MACE-MPA-0 (machine-learned potential) run on ordered Ta0.5Nb0.5C in R-3m, No. 166 finished: softest optical mode frequency at q = 0 (negative if unstable) = 101.0 cm⁻¹
MACE-MPA-0 (machine-learned potential) run on niobium phosphide in I41md, No. 109, at 5 GPa finished: softest optical mode frequency at q = 0 (negative if unstable) = 147.9 cm⁻¹
PBE run on ZrAlC2 in P4/mmm finished: softest optical mode frequency at q = 0 (negative if unstable) = 101.7 cm⁻¹
EAM (force field) run on CoFe6Ni in Amm2, No. 38 finished: softest optical mode frequency at q = 0 (negative if unstable) = 103.2 cm⁻¹